crystal; symmetry; case; method; remark; result
Sc4As3S; Cmmm, no. 65; -; MS-PBEl; -; density of states N(E) averaged over approximately EF ± 0.2 eV 0.224 states/eV per atom
Zr4Si2CN; P-3m1, no. 164; -0.75% (0001) biaxial strain; MS0; -; volume per atom 15.6 Å^3/atom
GeSiC2; P-4m2, no. 115; +3% (001) biaxial strain; r²SCAN; -; relative change in the (001) interplanar spacing -2.041 %
SrPtZn; P63/mmc; on the lattice of BaPtZn; HSE12; -; computed E_gap 0.00 eV
SnZnCs2Te4; I-42m, no. 121; -; evGW0@PBEsol; -; computed lowest direct bandgap 2.555 eV
Sn3S5Se; P31m, no. 157; +0.75% (0001) biaxial strain; rVV10; without LO-TO splitting; highest-frequency Γ mode without LO–TO splitting 298 cm⁻¹
Ta3Ga2B2; Immm; -; PET-OMAD-S (machine-learned potential); -; K0 209 GPa
AlV2Nb; I4/mmm, no. 139; -; HSE03; -; "density of states N(E) averaged over approximately EF ± 0.4 eV 0.592 states/eV per atom; largest normal-mode wavenumber at the simulation cell's Brillouin-zone center 358.2 cm⁻¹; E_mix (ref. V3Al and Nb3Al, both P4/mmm) 50.76 meV per atom"